- Fe4As4SbP3 (#8): PET-OMat-S (machine-learned potential) formation energy -0.3 eV/atom
- Li2AlGaTeSe3 (#1): DFT-PBEsol average distance d_avg from Se to the 4 nearest atoms 2.486 Å
- Sr2LaAg6 intermetallic (#191): SevenNet-0 (machine-learned potential) lowest zone-center optical phonon frequency (negative if imaginary) 52.32 cm-1
- PtSiS, (100)-oriented slab, ≈9 Å thick, S → Se substitution at the outermost S sites: DFT-r2SCAN ionization potential (IP) 5.2 eV
- calcium lanthanum titanium oxide Ca3LaTi4O12 (#6), substitutional S impurity at the O site (site 4 of 8), 1/24 substitution: DFT-r2SCAN electronic DOS in a window of about ±0.4 eV centered on the Fermi energy 0.233 states/eV per atom
- Y5Ta2O12 (C2/m): DFT-r2SCAN V/N 13 A^3/atom
- Y2IrNi intermetallic (#123), neutral Ir on the Ni site, 32-atom supercell, referenced to the pure elements: DFT-r2SCAN formation energy -1.1 eV
- Ir2Sn3 intermetallic (#15): HSE12 calculated electronic band gap 0.0 eV
- Mg2PdAl (P63/mmc), (0001) surface, 4.3 Å film: DFT-HSE06 electronic DOS in a window of about ±0.2 eV centered on the Fermi energy 0.228 states/eV per atom
- AlGaPbBr6 (R3): DFT (LDA) bulk modulus B_0 21 GPa
- Ti2Sn intermetallic (#63), (001) surface, 4.4 Å thick film: DFT-HSE06 workfunction 4.1 eV
- PtAgCu5Al (R3m), (11-20) surface, 10.4 Å film: DFT-r2SCAN surface energy γ 1.4 J m⁻²
- Hf2Pt9Ga (P4/mmm), neutral Pt vacancy (site 2 of 4), 24-atom cell: HISS electronic DOS in a window of about ±0.4 eV centered on the Fermi energy 0.284 states/eV per atom
- W3MoS5Te3 (Pm), neutral S vacancy (site 1 of 5), 24-atom cell, from the pure elements: r2SCAN+rVV10 formation energy 3.8 eV
- CaY2Pd intermetallic (#123): DFT-PBEsol elastic constant C33 58.83 GPa, elastic constant C44 19.68 GPa, Poisson's ratio (Hill) 0.309, longitudinal wave speed c_L in a polycrystal 3.844 km/s, transverse elastic wave velocity in the polycrystal 2.021 km/s, Θ_D (elastic) 220.9 K
- Sn4Si3C (#8): DFT-PBEsol electronic DOS in a window of about ±0.4 eV centered on the Fermi energy 0.151 states/eV per atom